Simulation summary

When a silicon-on-selenium substitution (SiSe) in ordered MgTe0.5Se0.5 [R3m] is calculated with r2SCAN+rVV10, against HSE06's band edges, the donor transition level below the conduction band minimum is 1.79 eV, the acceptor level position above E_v is 1.18 eV, the energy separation between the deepest defect level and the nearest band edge is 1.18 eV, the defect luminescence band maximum is 0.06 eV and the classical capture barrier height in the configuration coordinate diagram is 0.00 eV.
We ran a hydrogen-like model (on r2SCAN's band mass) on interstitial zinc (Zn_i) in Al2CTe [I-42d] (remark: a hydrogen-like estimate) and found that its donor transition level below the conduction band minimum is 0.03 eV and its energy separation between the deepest defect level and the nearest band edge is 0.10 eV.
When interstitial potassium (K_i) in ordered InSb0.5As0.5 [P-4m2] is calculated with a hydrogen-like model (on r2SCAN+rVV10's band mass) (remark: a hydrogen-like estimate), the donor transition level below the conduction band minimum is 0.00 eV and the energy separation between the deepest defect level and the nearest band edge is 0.00 eV.
When an yttrium-on-calcium substitution (YCa) in Ca2PO3N [Pnma] is calculated with r2SCAN, against HSE06's band edges, the donor transition level below the conduction band minimum is 0.80 eV and the energy separation between the deepest defect level and the nearest band edge is 0.80 eV.
We ran r2SCAN, against HSE06's band edges on V on Sn's site in Ruddlesden-Popper Ba2SnO4 [I4/mmm] and found that its donor transition level below the conduction band minimum is 1.89 eV, its acceptor level position above E_v is 3.52 eV and its energy separation between the deepest defect level and the nearest band edge is 1.89 eV.
When interstitial sulfur (S_i) in magnesium mercury sulfide MgHg2S3 [Imm2] is calculated with r2SCAN+rVV10, against HSE06's band edges, the donor transition level below the conduction band minimum is 1.09 eV and the energy separation between the deepest defect level and the nearest band edge is 0.45 eV.
When Cu on Si's site in 4H-SiC [P63mc] is calculated with r2SCAN, against HSE06's band edges, the donor transition level below the conduction band minimum is 2.91 eV, the acceptor level position above E_v is 1.53 eV and the energy separation between the deepest defect level and the nearest band edge is 1.53 eV.
We ran r2SCAN, against HSE06's band edges on Sn on Zr's site in Zr2TiO6 [P42/mnm] and found that its donor transition level below the conduction band minimum is 3.73 eV, its acceptor level position above E_v is 3.57 eV and its energy separation between the deepest defect level and the nearest band edge is 0.63 eV.
We ran r2SCAN, against HSE06's band edges on an iron-on-zirconium substitution (FeZr) in Zr3O3N2 [Cmcm] and found that its donor transition level below the conduction band minimum is 3.30 eV, its acceptor level position above E_v is 1.67 eV and its energy separation between the deepest defect level and the nearest band edge is 1.67 eV.
We ran r2SCAN, against HSE06's band edges on interstitial iron (Fe_i) in MgB9N [R-3m] and found that its donor transition level below the conduction band minimum is 1.12 eV and its energy separation between the deepest defect level and the nearest band edge is 1.12 eV.
We ran r2SCAN, against HSE06's band edges on interstitial zinc (Zn_i) in Mg2AsN3 [Cmc2_1] and found that its donor transition level below the conduction band minimum is 1.09 eV and its energy separation between the deepest defect level and the nearest band edge is 1.11 eV.
We ran a hydrogen-like model (on r2SCAN+rVV10's band mass) on interstitial copper (Cu_i) in dibismuth triselenide [C2/m] (remark: a hydrogen-like estimate) and found that its donor transition level below the conduction band minimum is 0.00 eV.
When a lithium-on-germanium substitution (LiGe) in spinel magnesium orthogermanate is calculated with r2SCAN, against HSE06's band edges, the donor transition level below the conduction band minimum is 3.48 eV and the acceptor level position above E_v is 1.74 eV.
When a boron-on-silicon substitution (BSi) in Cd2SnSiP4 [I-4] is calculated with r2SCAN, against HSE06's band edges, the donor transition level below the conduction band minimum is 1.45 eV, the acceptor level position above E_v is 0.51 eV and the energy separation between the deepest defect level and the nearest band edge is 0.51 eV.
When a silicon-on-selenium substitution (SiSe) in MgZnSeS [P3m1] is calculated with r2SCAN, against HSE06's band edges, the donor transition level below the conduction band minimum is 2.04 eV.
When a germanium-on-phosphorus substitution (GeP) in CdZnSi2P4 [I-4] is calculated with r2SCAN, against HSE06's band edges, the donor transition level below the conduction band minimum is 1.68 eV, the acceptor level position above E_v is 0.98 eV and the energy separation between the deepest defect level and the nearest band edge is 0.98 eV.
When interstitial zinc (Zn_i) in zirconium(IV) selenide [P-3m1] is calculated with a hydrogen-like model (on r2SCAN+rVV10's band mass) (remark: a hydrogen-like estimate), the donor transition level below the conduction band minimum is 0.01 eV and the energy separation between the deepest defect level and the nearest band edge is 0.03 eV.
When Cu on Cd's site in Cd5SeS4 [R3m] is calculated with r2SCAN+rVV10, against HSE06's band edges, the donor transition level below the conduction band minimum is 1.52 eV, the acceptor level position above E_v is 0.94 eV and the energy separation between the deepest defect level and the nearest band edge is 0.77 eV.
We ran r2SCAN+rVV10, against HSE06's band edges on an antimony-on-oxygen substitution (SbO) in C3H3O3N7 [P-1] and found that its donor transition level below the conduction band minimum is 3.18 eV, its acceptor level position above E_v is 3.77 eV and its energy separation between the deepest defect level and the nearest band edge is 1.07 eV.
We ran r2SCAN, against HSE06's band edges on a missing gallium atom (VGa) in ordered Ga0.875Al0.125P [F-43m] and found that its donor transition level below the conduction band minimum is 1.35 eV, its acceptor level position above E_v is 0.92 eV and its energy separation between the deepest defect level and the nearest band edge is 1.04 eV.
When interstitial fluorine (F_i) in weberite-type La3TaO7 [Cmcm] is calculated with r2SCAN, against HSE06's band edges, the donor transition level below the conduction band minimum is 3.48 eV, the energy separation between the deepest defect level and the nearest band edge is 1.51 eV and the acceptor level position above E_v is 1.51 eV.
We ran r2SCAN, against HSE06's band edges on Mo on B's site in MgB7 [Imma] and found that its donor transition level below the conduction band minimum is 0.98 eV, its acceptor level position above E_v is 1.70 eV, its energy separation between the deepest defect level and the nearest band edge is 0.98 eV, its defect luminescence band maximum is 0.97 eV and its classical capture barrier height in the configuration coordinate diagram is 1.12 eV.
We ran r2SCAN, against HSE06's band edges on an indium-on-hafnium substitution (InHf) in Hf2(CN2)N2 [P-3m1] and found that its donor transition level below the conduction band minimum is 3.09 eV, its acceptor level position above E_v is 0.76 eV, its energy separation between the deepest defect level and the nearest band edge is 0.76 eV, its defect luminescence band maximum is 1.99 eV and its classical capture barrier height in the configuration coordinate diagram is 1.25 eV.
When interstitial potassium (K_i) in tin sulfide Sn3S4 [C2/m] is calculated with a hydrogen-like model (on r2SCAN+rVV10's band mass) (remark: a hydrogen-like estimate), the donor transition level below the conduction band minimum is 0.00 eV and the energy separation between the deepest defect level and the nearest band edge is 0.00 eV.